Computed values

* glassy SiO2, one CH4 molecule, lowest-energy interstitial site of one cell, centre 3.51 Å from the nearest pristine host atom, shortest contact with the host H···O 2.87 Å, static configuration: r2SCAN+rVV10 (remark: a learned potential made the glass) highest harmonic frequency of the guest (host atoms fixed) 3130 cm⁻¹, 2nd highest harmonic frequency of the guest (host atoms fixed) 3120 cm⁻¹, 3rd highest guest harmonic frequency in the frozen-host approximation 3120 cm⁻¹, guest harm. vib. freq. (4th highest, glass fixed) 3000 cm⁻¹, guest harm. vib. freq. (5th highest, glass fixed) 1540 cm⁻¹, guest harm. vib. freq. (6th highest, glass fixed) 1540 cm⁻¹